First-principles data

Task: estimate the optB88-vdW result for Na2ZnGe2S6 (Cc).
Answer: E_f -0.78 eV per atom